{"formula": "W3SnS4Se4", "sg": "Pm", "case": "As substituting for S (site 1 of 4), 1 in 8", "xc": "r2SCAN+D3(BJ)", "lattice parameter a [Å]": 5.997, "b [Å]": 3.330, "c [Å]": 12.45, "mean distance between the dopant and its 3 nearest neighbours [Å]": 2.539, "per-atom volume change ΔV/V0 [%]": 0.017}
{"formula": "SrSc₂TiO₆", "sg": "Pmn2₁", "case": "Y atom occupying a Sr lattice site, 1 out of 4", "xc": "HSE06", "lattice parameter a [Å]": 7.890, "b [Å]": 5.616, "c [Å]": 5.342, "mean distance between the dopant and its 8 nearest neighbours [Å]": 2.466, "per-atom volume change ΔV/V0 [%]": -0.256}
{"formula": "B11 TiAg", "sg": "P4/nmm", "case": "Y atom occupying a Ti lattice site, 1 out of 16", "xc": "r2SCAN", "lattice parameter a [Å]": 2.924, "c [Å]": 8.224, "mean distance between the dopant and its 12 nearest neighbours [Å]": 2.989, "per-atom volume change ΔV/V0 [%]": 2.512}
{"formula": "VTiSi₄", "sg": "F222", "xc": "PBEsol", "lattice parameter a [Å]": 4.660, "b [Å]": 8.055, "c [Å]": 8.418, "mass per unit volume [g/cc]": 4.438, "average distance from each atom to its closest neighbor [Å]": 2.489, "minimum nearest-neighbour distance [Å]": 2.480}
{"formula": "Na3TeF", "sg": "R-3m", "case": "As substituting for Te, 1 in 7", "xc": "r2SCAN", "lattice parameter a [Å]": 6.565, "c [Å]": 8.045, "mean distance between the dopant and its 12 nearest neighbours [Å]": 3.251, "per-atom volume change ΔV/V0 [%]": -0.957}
{"formula": "ordered SnS₁.₂Se₀.₈", "sg": "Cm", "case": "P atom occupying a Se lattice site (site 3 of 4), 1 out of 8", "xc": "r2SCAN+D3(BJ)", "lattice parameter a [Å]": 13.35, "b [Å]": 3.715, "c [Å]": 14.47, "mean distance between the dopant and its 3 nearest neighbours [Å]": 2.609, "per-atom volume change ΔV/V0 [%]": -2.067}
{"formula": "wolframite-type InTaO₄", "case": "Re atom occupying a Ta lattice site, 1 out of 4", "xc": "r2SCAN", "lattice parameter a [Å]": 4.834, "b [Å]": 5.772, "c [Å]": 5.193, "mean distance between the dopant and its 6 nearest neighbours [Å]": 1.974, "per-atom volume change ΔV/V0 [%]": -0.183}
{"formula": "ordered Cd₀.₂₅Zn₀.₇₅O", "sg": "Pm", "xc": "r2SCAN", "lattice parameter a [Å]": 5.756, "b [Å]": 3.307, "c [Å]": 10.76}
{"formula": "SrRh₃Zn₂", "sg": "P6/mmm", "xc": "r2SCAN", "lattice parameter a [Å]": 5.508, "c [Å]": 3.972, "mass per unit volume [g/cc]": 8.388, "average distance from each atom to its closest neighbor [Å]": 2.650, "average distance between Sr and its 18 nearest neighbours [Å]": 3.323}
{"formula": "Sr₃Au₂Rh₂Ge₄", "sg": "C2/m", "case": "Ag atom occupying a Rh lattice site, 1 out of 6", "xc": "r2SCAN", "lattice parameter a [Å]": 6.254, "b [Å]": 25.44, "c [Å]": 4.377, "mean distance between the dopant and its 4 nearest neighbours [Å]": 2.584, "per-atom volume change ΔV/V0 [%]": 1.692}
{"formula": "Tl₂HgSnSe₄", "sg": "I4̄2m", "case": "Te atom occupying a Se lattice site, dopant: Te, 25%", "xc": "HSE06", "lattice parameter a [Å]": 8.335, "c [Å]": 7.068, "mean distance between the dopant and its 2 nearest neighbours [Å]": 2.809, "per-atom volume change ΔV/V0 [%]": 4.535}
{"formula": "L12 TiPt₃", "sg": "Pm3̄m", "case": "Ir atom occupying a Pt lattice site, 1 out of 24", "xc": "r2SCAN", "lattice parameter a [Å]": 3.917, "mean distance between the dopant and its 12 nearest neighbours [Å]": 2.752, "per-atom volume change ΔV/V0 [%]": -0.274}
{"formula": "TiZrSeTe3", "sg": "P1", "xc": "r2SCAN+D3(BJ)", "lattice parameter a [Å]": 3.824, "b [Å]": 6.642, "c [Å]": 7.570, "mass per unit volume [g/cc]": 5.997, "average distance from each atom to its closest neighbor [Å]": 2.692, "average distance between Ti and its 6 nearest neighbours [Å]": 2.752}
{"formula": "ScIn2Ga3N6", "sg": "P3m1", "case": "Ge substituting for N (next to 3 Ga and 1 Sc), 1 in 24", "xc": "r2SCAN", "lattice parameter a [Å]": 3.381, "c [Å]": 16.57, "mean distance between the dopant and its 4 nearest neighbours [Å]": 2.418, "per-atom volume change ΔV/V0 [%]": 3.023}
{"formula": "Na₂NiO₂", "sg": "Cmc2₁", "case": "Ga atom occupying a Ni lattice site, 1 out of 6", "xc": "r2SCAN", "lattice parameter a [Å]": 2.850, "b [Å]": 10.13, "c [Å]": 8.262, "mean distance between the dopant and its 4 nearest neighbours [Å]": 1.886, "per-atom volume change ΔV/V0 [%]": 2.556}
{"formula": "VSiTe", "sg": "P4/nmm", "case": "I atom occupying a Te lattice site, 1 out of 8", "xc": "r2SCAN+D3(BJ)", "lattice parameter a [Å]": 3.433, "c [Å]": 9.636, "mean distance between the dopant and its 4 nearest neighbours [Å]": 2.828, "per-atom volume change ΔV/V0 [%]": 0.853}